{"formula": "BaTi₂AlO₆", "sg": "Cm", "xc": "HSE12", "computed gap between the highest occupied and lowest unoccupied levels [eV]": 2.404, "maximum local spin moment [μB]": 0.893}
{"formula": "In2TiO5", "sg": "Cmcm", "case": "neutral Ti vacancy, 32-atom cell, from the pure elements", "xc": "TM", "remark": "doubtful: it includes the strain energy of another functional's geometry", "defect formation energy [eV]": 12.7}
{"formula": "Li₂InAlSe₄", "sg": "I4̄2m", "case": "neutral In vacancy, 40-atom host supercell", "xc": "r2SCAN+D3(BJ)", "total spin moment per cell [μB]": 1, "maximum local spin moment [μB]": 0.269}
{"formula": "HgTeSe₂", "sg": "C2/m", "xc": "LDA", "remark": "doubtful: it relaxed to a cell whose proportions differ from the given one's by over 8%", "bulk modulus B0 [GPa]": 44}
{"formula": "LaPd₂Sn₂ (010)", "sg": "C2/m", "case": "film thickness 10.2 Å", "xc": "r2SCAN", "surface energy σ [J m⁻²]": 1.2}
{"formula": "ordered Ta₀.₅Nb₀.₅C", "sg": "P4/nmm", "case": "neutral Ta vacancy, 32-atom host supercell", "xc": "PBEsol", "DOS near EF (about ±0.4 eV) [states/eV per atom]": 0.314}
{"formula": "TiO₂", "case": "(001)-oriented film, about 7 Å thick, with tantalum in place of the outermost titanium", "xc": "PBEsol", "VBM depth below vacuum [eV]": 3.7}
{"formula": "Pb₃Sn₂Se₂Te₃ (100)", "sg": "C2/m", "case": "film thickness 12.7 Å", "xc": "PBEsol", "VBM depth below vacuum [eV]": 4.3}
{"formula": "Ag₂Cr₃TaS₈", "sg": "R3̄m", "xc": "HISS", "maximum local spin moment [μB]": 2.975}
{"formula": "La2Ru2CGe2", "sg": "C2/m", "xc": "rev-vdW-DF2", "DOS near EF (about ±0.4 eV) [states/eV per atom]": 0.502}
{"formula": "FeCo₄Ir₇", "sg": "P2/m", "xc": "r2SCAN", "bulk modulus B0 [GPa]": 278}
{"formula": "Mn2CoNi12", "sg": "C2/m", "xc": "vdW-DF2", "enthalpy of formation [eV atom⁻¹]": 0.0}
{"formula": "Ag₄Hg₂SiGeSe₄Te₄", "sg": "C2", "xc": "HSE06", "enthalpy of mixing ΔH_mix from the C2 end members Ag₂HgGeSe₂Te₂ and Ag₂HgSiSe₂Te₂ [meV/atom]": 0.774}
{"formula": "Ti₂WMn₃", "sg": "P4/mmm", "xc": "PBEsol", "enthalpy of formation [eV atom⁻¹]": -0.3}
{"formula": "Hf₂Zr₂Co₂In₅", "sg": "P2/m", "case": "neutral Zr on the Co site, relative to the pure elements, supercell of 33 atoms", "xc": "HSE06", "remark": "doubtful: it includes the strain energy of another functional's geometry", "defect formation energy [eV]": 3.1}
{"formula": "TiRh", "case": "(001) film, about 8 Å thick, with Au for the outermost Rh", "xc": "LDA", "workfunction [eV]": 4.2}